With PBEsol + Landauer transport, we obtain for the fcc Cu Σ3(111)[1-10] symmetric tilt GB (coherent twin) with N solute (interstitial solute, N/A = 1.51 nm⁻²) (remark: the same calculation in r2SCAN missed its lab check on pure metals' clean boundaries; may not be converged) a solute-induced increase in specific grain boundary resistance of 0.234 fΩ m², an areal resistance of 0.260 fΩ m², an average electron reflection coefficient of 22.5 % and an areal Landauer conductance of 0.8634 ×10¹⁵ S/m².
With PBEsol + Landauer transport, we obtain for the N-decorated Σ5 (310)[001] symmetric tilt grain boundary in bcc Mo (interstitial solute, N/A = 6.37 nm⁻²) (remark: the same calculation in r2SCAN missed its lab check on pure metals' clean boundaries) a solute-induced increase in specific grain boundary resistance of 0.369 fΩ m², an areal resistance of 1.01 fΩ m², an average electron reflection coefficient of 56.0 % and an areal Landauer conductance of 0.5567 ×10¹⁵ S/m².
Calculations on Mn at the (11-22)[1-100] symmetric tilt boundary in hexagonal close-packed Ru (taking the place of ruthenium atoms, 1.06 solute atoms per square nanometre) with PBEsol + Landauer transport (remark: the same calculation in r2SCAN missed its lab check on pure metals' clean boundaries; the functionals differ widely on the added resistance; what a magnetic solute adds depends strongly on the functional; may not be converged) yield a solute-induced increase in specific grain boundary resistance of 0.036 fΩ m², an areal resistance of 0.429 fΩ m², an average electron reflection coefficient of 41.8 % and an areal Landauer conductance of 0.9736 ×10¹⁵ S/m².
Calculations on interstitial C at the Σ5(210)[001] STGB in CsCl-type RuAl (GB solute coverage = 2.51 atoms nm⁻²) with r2SCAN + Landauer transport (remark: this method missed its lab check on pure metals' clean boundaries; may not be converged) yield a solute-induced increase in specific grain boundary resistance of 0.14 fΩ m², an areal resistance of 1.95 fΩ m², an average electron reflection coefficient of 72.3 % and an areal Landauer conductance of 0.3705 ×10¹⁵ S/m².
Calculations on the Σ9 (221) symmetric tilt grain boundary about the [1-10] axis in CsCl-type NiAl with P in place of Ni (GB solute coverage = 1.35 atoms nm⁻²) with r2SCAN + Landauer transport (remark: this method missed its lab check on pure metals' clean boundaries; a lower structure may exist; may not be converged) yield a solute-induced increase in specific grain boundary resistance of -0.030 fΩ m², an areal resistance of 1.09 fΩ m², an average electron reflection coefficient of 53.5 % and an areal Landauer conductance of 0.4929 ×10¹⁵ S/m².
Calculations on the Mn-decorated Σ5(001) twist GB in fcc-Rh (taking the place of rhodium atoms, 2.77 solute atoms per square nanometre) with LDA + Landauer transport (remark: the same calculation in r2SCAN missed its lab check on pure metals' clean boundaries; what a magnetic solute adds depends strongly on the functional; may not be converged) yield a solute-induced increase in specific grain boundary resistance of 0.080 fΩ m², an areal resistance of 0.500 fΩ m², an average electron reflection coefficient of 54.2 % and an areal Landauer conductance of 1.084 ×10¹⁵ S/m².